First-principles data

formula & system & functional & remark & initial-state O 1s binding-energy shift (relative to its element's mean in the defect-free film) [eV] & initial-state O 1s binding-energy shift (relative to the same atom without the defect) [eV] \\
\hline
In₂O₃ with an amorphous structure & O atom (bonded to 4 In; 2.73 Å from the defect) at an O vacancy (charge +2; the missing O was bonded to 3 In; nearest metals In at 2.2 Å, In at 2.4 Å, In at 2.6 Å, In at 3.0 Å and In at 3.4 Å) & r2SCAN meta-GGA & not checked against measurements; a learned potential made the glass; without the cell's charged background, about 0.2 eV higher per unit of positive charge; with the core hole its sign may differ & 0.43 & 0.07 \\